First-principles data

CaTe, (110) film, about 9 Å thick, with Zn for the outermost Ca; PBE; IP 5.57 eV
cubic ZnSe(110), t_film = 11.9 Å; PBE; IP 5.65 eV; vs measured: ionisation energy 6.82 eV ((110) face, photothreshold)
SnCdNa2Te4(100) (I-42m, #121), t_film = 8.2 Å; PBEsol; IP 5.57 eV
rutile-type ZrO2(001), t_film = 8.1 Å; PBEsol; IP 5.18 eV